## CH3Br adsorbed on Si-terminated t-MoSi2(112)
rev-vdW-DF2 results
change in zero-point vibrational energy (ZPVE) upon adsorption: 0.02 eV
adsorbate net charge from Bader charge analysis: 0.06 e
work function change upon adsorption at one adsorbate per 1.24 nm²: -0.49 eV
highest harmonic vibrational frequency of the adsorbate: 3104 cm⁻¹

## WO2I adsorbed on Si-terminated t-WSi2(112)
rev-vdW-DF2 results
change in zero-point vibrational energy (ZPVE) upon adsorption: 0.04 eV
adsorbate net charge from Bader charge analysis: -1.67 e
work function change upon adsorption at one adsorbate per 1.24 nm²: 0.42 eV
highest harmonic vibrational frequency of the adsorbate: 580 cm⁻¹

## SiF4_ads on tungsten (110)
rev-vdW-DF2 results
change in zero-point vibrational energy (ZPVE) upon adsorption: 0.01 eV
adsorbate net charge from Bader charge analysis: -0.09 e
work function change upon adsorption at one adsorbate per 1.14 nm²: -0.07 eV
highest harmonic vibrational frequency of the adsorbate: 978 cm⁻¹

## NO adsorbate on a Ni/Si-terminated NiSi(010) slab (bulk axes b < a < c)
rev-vdW-DF2 results
change in zero-point vibrational energy (ZPVE) upon adsorption: 0.06 eV
adsorbate net charge from Bader charge analysis: -1.91 e
work function change upon adsorption at one adsorbate per 1.16 nm²: 0.10 eV
highest harmonic vibrational frequency of the adsorbate: 798 cm⁻¹